First-principles data

Formula & Space group & Method & DOS near E$_{F}$ (about ±0.2 eV) [states/eV per atom] \\
\hline
orthorhombic MoBiAs & No. 36 & r2SCAN+rVV10 & 0.503 \\